{"compound": "diamond cubic Si", "space_group": "Fd-3m", "system": "silicon-arsenic pair (Si_i–As_Si), net charge +1 e", "method": "r²SCAN", "remark": "such values missed their lab check; one k-point can split like atoms by about 0.3 eV; the frozen core may make Si's shifts 10 to 20% too large", "Si 2p BE shift vs. defect-free bulk in the initial-state approximation (single atom 3.5 Å from the defect centre, higher-valued of 2 environments at this distance) [eV]": 0.68, "initial-state Si 2p core-level binding-energy shift relative to the perfect crystal, averaged over 2 atoms 3.7 Å from the defect center [eV]": 0.43, "Si 2p XPS binding energy shift from the pristine host (initial-state approximation, one atom 3.9 Å away from the defect center) [eV]": 0.42, "Si 2p XPS binding energy shift from the pristine host (initial-state approximation, one atom 4.0 Å away from the defect center) [eV]": 0.24, "initial-state Si 2p core-level binding-energy shift relative to the perfect crystal, averaged over 2 atoms 4.1 Å from the defect center [eV]": 0.29, "initial-state Si 2p core-level binding-energy shift relative to the perfect crystal, averaged over 2 atoms 4.3 Å from the defect center [eV]": 0.35}
{"compound": "beta-Si3N4", "space_group": "P63/m", "system": "C on N's site next to a vacancy of N, charge 0, on the N site with 3 Si at 1.73 Å and the N site with 3 Si at 1.73 to 1.74 Å", "method": "r²SCAN", "remark": "such values missed their lab check; the frozen core may make Si's shifts 10 to 20% too large", "Si 2p XPS binding energy shift from the pristine host (initial-state approximation, one atom 1.4 Å away from the defect center) [eV]": -0.25, "Si 2p XPS binding energy shift from the pristine host (initial-state approximation, one atom 2.0 Å away from the defect center) [eV]": 0.31, "initial-state Si 2p core-level binding-energy shift relative to the perfect crystal, averaged over 2 atoms 2.7 Å from the defect center [eV]": -0.65, "Si 2p XPS binding energy shift from the pristine host (initial-state approximation, one atom 2.9 Å away from the defect center) [eV]": 0.28}
{"compound": "4H-SiC", "system": "nitrogen-carbon pair (N_i–C_i), 4H, q = +1, Si site (4 × C at 1.89–1.90 Å) + C site (4 × Si at 1.88–1.90 Å)", "method": "r²SCAN", "remark": "such values missed their lab check; the frozen core may make Si's shifts 10 to 20% too large", "Si 2p XPS binding energy shift from the pristine host (initial-state approximation, one atom 1.4 Å away from the defect center) [eV]": 0.30, "Si 2p XPS binding energy shift from the pristine host (initial-state approximation, one atom 2.5 Å away from the defect center) [eV]": 0.87, "Si 2p binding energy shift from the defect-free crystal in the initial-state approximation, for one atom 2.6 Å from the defect centre (lower value of 2 site types at this distance) [eV]": -0.05, "Si 2p BE shift vs. defect-free bulk in the initial-state approximation (single atom 2.6 Å from the defect centre, higher-valued of 2 environments at this distance) [eV]": 0.88, "initial-state Si 2p core-level binding-energy shift relative to the perfect crystal, averaged over 2 atoms 3.2 Å from the defect center [eV]": 0.20, "Si 2p XPS binding energy shift from the pristine host (initial-state approximation, one atom 3.9 Å away from the defect center) [eV]": 0.28}
{"compound": "α-quartz SiO2", "space_group": "P3221", "system": "S on O's site next to interstitial F, charge -1", "method": "r²SCAN", "remark": "such values missed their lab check; the frozen core may make Si's shifts 10 to 20% too large", "Si 2p XPS binding energy shift from the pristine host (initial-state approximation, one atom 0.3 Å away from the defect center) [eV]": -1.04, "Si 2p XPS binding energy shift from the pristine host (initial-state approximation, one atom 3.0 Å away from the defect center) [eV]": -1.02, "Si 2p XPS binding energy shift from the pristine host (initial-state approximation, one atom 3.1 Å away from the defect center) [eV]": -0.96, "Si 2p XPS binding energy shift from the pristine host (initial-state approximation, one atom 3.2 Å away from the defect center) [eV]": -1.01, "Si 2p XPS binding energy shift from the pristine host (initial-state approximation, one atom 3.5 Å away from the defect center) [eV]": -1.23, "Si 2p XPS binding energy shift from the pristine host (initial-state approximation, one atom 4.2 Å away from the defect center) [eV]": -0.71}